Computed values

When AuAg2Sn2 [I4mm, tetragonal] is calculated with vdW-DF3-opt2, the near-Fermi-level density of states (DOS, window half-width ≈ 0.4 eV) is 0.366 states/eV per atom.
When a neutral palladium-site vacancy (site 3 of 3) in La2Pd4As3P [P-4m2, tetragonal] (40-atom host supercell, chemical potentials taken from the elemental phases) is calculated with OFR2 (remark: doubtful: it includes the strain energy of another functional's geometry), the formation enthalpy is 1.62 eV.
When GaBNP [C2/m, monoclinic] is calculated with r2SCAN+D3(BJ)-ATM, the calculated energy gap is 1.56 eV.
We ran MACE-MPA-0 (machine-learned potential) on a neutral oxygen-site vacancy in PrBi2O4I [P4/mmm, tetragonal] (32-atom host supercell, chemical potentials taken from the elemental phases) and found that its formation enthalpy is 3.51 eV.
We ran hybrid DFT (HSE06) on the Mg6ZnIn2 (10-10) surface [P-62m, hexagonal] (7.0 Å thick layer) and found that its calculated energy gap is 0.00 eV.
We ran vdW-DF3-opt1 on the MnP-type IrSi (010) surface [Pnma, orthorhombic] (6.5 Å thick layer) (remark: doubtful: it includes the strain energy of another functional's geometry) and found that its γ_surf is 2.15 J/m2.
We ran DFT-PBEsol on ScAl2Si [I-4m2, tetragonal] and found that its lowest ω_opt(Γ) (< 0 if imaginary) is 141.2 1/cm.
We ran HISS on the Sr2AuN (11-20) surface [R-3m, rhombohedral] (5.7 Å thick layer) and found that its calculated smallest valence-to-conduction band gap at the same k-point is 0.657 eV.
When the Sc4HfCu5 (101) surface [P4/mmm, tetragonal] (9.4 Å thick layer) is calculated with r2SCAN+SOC, the WF is 3.67 eV.
When the NbRh4Al5 (110) surface [P4/mmm, tetragonal] (4.2 Å thick layer) is calculated with r2SCAN+D3(BJ) (remark: doubtful: the k-mesh, or the interpolation on it, may be too coarse), the near-Fermi-level density of states (DOS, window half-width ≈ 0.2 eV) is 0.430 states/eV per atom.
When arsenic on the selenium site (10-fold site) in Sr2Bi2O2Se3 [C2/m, monoclinic] (1 out of 9) is calculated with DFT (r2SCAN), the substitution energy E_sub is 2.08 eV.
When the (0001) surface of Au3Sb2 [P-3m1] (8.2 Å film) is calculated with hybrid DFT (HSE06), the calculated energy gap is 0.00 eV.